Computed values

Formula; Space group; Method; Result
Sr₂MgPt₄Al₃; P4̄m2; r2SCAN meta-GGA; "PDOS(EF) of strontium 4d orbitals per eV per atom of Sr 0.35; PDOS(EF) of platinum 5d orbitals per eV per atom of Pt 0.24; PDOS(EF) of aluminum 3p orbitals per eV per atom of Al 0.47"
LiBa₂TcN₄; P2₁/m; HSE06 hybrid DFT; "calculated minimum direct band gap 2.48 eV; calculated fundamental gap including spin–orbit effects 2.48 eV"
RaCdOSe; P6₃mc; r2SCAN+rVV10; "electron density-of-states effective mass 0.21 m_e; effective density of states in the conduction band at 300 K 2.4e+18 cm⁻³; energy separation to the next conduction band 0.56 eV; mh* 2.9 m_e; hole density-of-states effective mass 9.2 m_e; Nv at 300 K 7e+20 cm⁻³"
Cs₂CeGe₃O₉; P6₃/m; r2SCAN meta-GGA; "mh* (ab plane) 18 m_e; hole effective mass along the c axis 2.4 m_e"
Rb2KPuO5; Immm; r2SCAN+U; E_f -2.21 eV per atom
mercuric sulfate; Pmn2₁; r2SCAN + spin-orbit coupling; "hole-band spin splitting 37 meV; spin-splitting energy ΔE (CB) 0.00 meV"
CuAgAu₃; C2/m; r2SCAN meta-GGA; "volume-normalized absorption cross section of a small nanosphere in water (400–700 nm) 29 μm²/μm³; volume-normalized absorption cross section of a small nanosphere in water (700–1350 nm) 1.8 μm²/μm³"
GaHfTa₂N₂; P6₃/mmc; r2SCAN meta-GGA; D(EF) 0.40 per eV per atom
Y₂VPt₃Si₄; P4̄m2; r2SCAN meta-GGA; "intraband plasma frequency 1.81 eV; root-mean-square Fermi velocity 3.44 ×10⁵ m/s; ρ0 × λ 57.4 ×10⁻¹⁶ Ω m²; minimum plasma energy ħω_p 1.08 eV; maximum plasma frequency 2.08 eV; product of resistivity and electron mean free path along the most favourable axis 43.9 ×10⁻¹⁶ Ω m²"
Y₂ScGa; P4/mmm; r2SCAN meta-GGA; mean combined spin moment of each Sc atom and the polarization it induces 2.12 μB
Rb₅CeO₄; Cmmm; r2SCAN+rVV10; "volume-normalized absorption cross section of a small nanosphere in water (400–700 nm) 3.2 μm²/μm³; volume-normalized absorption cross section of a small nanosphere in water (700–1350 nm) 11 μm²/μm³"
Ca4SbAsI2; P2/m; r2SCAN+rVV10 shifted to the HSE06 gap; "calculated excess of the optical onset over the energy gap 0.47 eV; absorption threshold for vertical transitions at α = 10 μm⁻¹ 2.64 eV; direct optical absorption coefficient α at λ = 589 nm 0.86 per μm; ideal PCE at 0.5 μm absorber thickness (direct transitions only) 19.1 %"